{"formula": "intergranular diffusion of O in fcc Au along the (321)[-111] symmetric tilt CSL boundary (Σ7)", "xc": "PBEsol", "remark": "the same calculation in r2SCAN missed its lab check", "segregation energy from its most stable site in bulk Au (negative if bound) [eV]": -0.59}